Computed values

With B2GP-PLYP-D3(BJ)//ωB97X-D3(BJ), we obtain for gaseous IrS2 (name: iridium disulfide) (remark: not checked against measurements; lacks the spin-orbit correction) a vertical electron affinity of 2.75 eV. With ωB97M-V//ωB97X-D3(BJ), we obtain for the gas-phase dissociation Ni(CO)(CNMe)⁻ → Ni(CO) + CNMe⁻ (as loosely held pieces) (CNMe: methyl isocyanide) (remark: not checked against measurements) a dissociation energy at 0 K of 2.41 eV. Calculations on the reaction HfCl4 → HfCl3* + Cl* at a full inhibitor layer of aniline (bound by aniline → C6H6N* + ½ H2; 3.9 per nm²), less one molecule per cell, on clean Cu(100) (A = 1.01 nm² per cell) with rev-vdW-DF2//r2SCAN+rVV10 (remark: not checked against measurements) yield a transition-state energy (relative to the separated reactants) of -0.92 eV, an activation barrier (from the adsorbed state) of 0.59 eV, a shift of the transition-state energy by the inhibitor (inhibited less uninhibited surface, each at its best site) of -0.12 eV and a reaction energy (from the separated reactants to the adsorbed products) of -1.01 eV. With PBE0-D3(BJ) on r2SCAN+rVV10 geometries, we obtain for the reaction Si-N + HCl → Si-Cl + H-N of one molecule with one Si-N bond in a-SiCN:H with 39 at.% H (modeled as Si36N22C28H54) (at one 1.79 Å bond picked for a low product and as typical, with the attacked Si bonded to 4 N, and the leaving N to 3 Si at angles of 112° and 127° to the bond) (remark: the same calculation in r2SCAN+rVV10 missed its lab check on reaction energies; the glass is a bond-switching model) a reaction energy (from the free gas and the empty glass, negative if favourable) of -1.70 eV. Calculations on the reactant complex of the gas-phase reaction HfI4 + Si(OH)3(Si(OH)3) → Hf(Si(OH)3)I3 + SiI(OH)3 (singlet; second reactant: a molecular model of an oxygen vacancy, which is an Si-Si bond; surface modeled: silica) with ωB97X-D3(BJ) yield a Si-I distance (bond that the reaction forms) of 3.46 Å and a Si-I Mayer bond order (bond that the reaction forms) of 0.07. Calculations on a two-atom system of uncharged Cu and Bi in free space (lowest state found, φ defined by V(r) = (Z_1Z_2e²/4πε_0r)φ(r)) with scalar-relativistic r2SCAN (remark: not checked against measurements) yield a screening function (0.35 Å apart) of 0.0851, a screening function (0.4 Å apart) of 0.0669, a screening function (0.45 Å apart) of 0.0533, a screening function (0.5 Å apart) of 0.0425, a screening function (0.6 Å apart) of 0.0269 and a screening function (0.7 Å apart) of 0.0176. Calculations on the gas-phase reaction AlEt2 → AlEt + Et with PBE0-D3(BJ) (remark: not checked against measurements) yield a bond dissociation enthalpy at 298 K of 173.5 kJ/mol and a reaction entropy at 298 K and 1 bar of 175 J/(mol K). With r2SCAN-D4/SMD//B3LYP-D4, we obtain for the aqueous cleavage of the B-N bond of B(NH2)(OH)-NHB(NH2)2 (a cluster model of boron nitride) by HF2⁻ (associative attack at 1 molar etchant, with 3 more water molecules included explicitly) (remark: this method missed its lab check) a Gibbs energy of the fourth transition state relative to the separated reactants (B-N breaks, 25 °C) of 25.8 kJ/mol and a Gibbs energy of the product complex relative to the separated reactants (25 °C) of -37.8 kJ/mol. With r2SCAN ΔSCF, we obtain for a Zn atom (neighbours O at 1.90, 1.93 and 2.08 Å; H at 1.68 Å; nearest metal Ga at 3.05 Å; 1.68 Å from the defect) at an O vacancy holding one H (charge -1; as H on metal; the missing O was bonded to 2 Ga and 2 Zn; nearest metals Ga at 1.3 Å, Zn at 1.8 Å, Zn at 2.0 Å, Zn at 3.1 Å and Ga at 3.6 Å) in a-InGaZnO (In:Ga:Zn = 1:3:6) (remark: not checked against measurements; a learned potential made the glass; metals trap two of the electrons, and in HSE06 such forms are almost never as stable as charge +1; includes a lasting rearrangement of the glass; without the cell's charged background, about 0.2 eV higher per unit of positive charge) a core-level Zn 2p binding-energy shift (relative to its element's mean in the defect-free film) of -0.31 eV. Calculations on one H2 molecule in a-Ga2O3 (deepest energy well in a single cell, centered 2.41 Å from the closest atom of the undisturbed matrix, with a closest contact of 2.16 Å between H and O) with PBE0-D3(BJ) on r2SCAN+rVV10 geometries (remark: not checked against measurements; a learned potential made the glass; for the intact gas, which may also react with the glass) yield a solution energy (from the free gas, negative if bound) of 0.04 eV. With ωB97M-V/SMD//B3LYP-D4 with 12 explicit outer waters, we obtain for aqueous-phase [Ru(C4H13N3)(H2O)3]3+ (octahedral, doublet, ligand bound by 3 amine N; ligand, in any protonation state: diethylenetriamine) a total intrinsic atomic orbital charge on the outer waters of 0.63 e. With optB88-vdW//r2SCAN+rVV10, we obtain for bis(cyclopentadienyl)cobalt adsorbed on TiN(111) with a full monolayer of O at the next-layer N lattice sites and 1/3 ML H bonded to O (A = 0.93 nm² per cell) (remark: not checked against measurements) a molecular adsorption energy (negative if bound) of -1.08 eV. With r2SCAN+rVV10, we obtain for SiH4 on an unpassivated rutile GeO2(110) surface (adsorbed as the whole molecule, 0.93 per square nanometre) (remark: at best metastable, as a reacted form is lower in r2SCAN+rVV10) a shortest bond from adsorbate H to surface Ge of 2.02 Å and a largest change in Si-H bond length on adsorption of 0.034 Å. With HSE06, we obtain for an N vacancy near the interface of SiO2 on Si3N4 (1.1 Å into the amorphous Si3N4 from interface 2, at a site bonded to 3 Si) (remark: one site in one model; the defect moves or rebonds away from this site; this method missed its lab check) a vertical level above valence band of amorphous Si3N4 (charge +1 to 0) of 3.82 eV, a relaxation energy after the vertical transition (charge +1 to 0) of 1.53 eV, a vertical level above valence band of amorphous Si3N4 (charge 0 to +1) of 0.98 eV, a relaxation energy after the vertical transition (charge 0 to +1) of 1.31 eV and a mass-weighted displacement ΔQ between the charge states (+1/0) of 2.8 amu^½ Å. With r2SCAN + transition-state theory with a kT/h prefactor, we obtain for an O vacancy near the interface of amorphous ZrO2 on amorphous SiO2 (2.0 Å into the amorphous ZrO2 from interface 1, total charge +1, reaction: H in the O vacancy → the vacancy + H on a nearby anion) (remark: one path at one site in one model; the products have a lower arrangement; not checked against measurements) a log10 of the zero-point-corrected reverse rate per second (at 125 °C) of 11.0 and a log10 of the zero-point-corrected reverse rate per second (at 400 °C) of 12.0. Calculations on a Ga atom (bonded to 5 O; 3.82 Å from the defect) at an O vacancy holding one H (charge -1; as H on metal; the missing O was bonded to 3 Ga; nearest metals Ga at 1.8 Å, Ga at 1.9 Å, Ga at 2.2 Å, Ga at 3.3 Å and Ga at 3.9 Å) in amorphous indium gallium oxide with an atomic In:Ga ratio of 1:5 with r²SCAN (remark: not checked against measurements; a learned potential made the glass; metals trap two of the electrons, and in HSE06 such forms are almost never as stable as charge +1; without the cell's charged background, about 0.2 eV higher per unit of positive charge; with the core hole its sign may differ) yield an initial-state Ga 1s binding-energy shift (relative to its element's mean in the defect-free film) of -0.03 eV and an initial-state Ga 1s binding-energy shift (relative to the same atom without the defect) of 0.11 eV.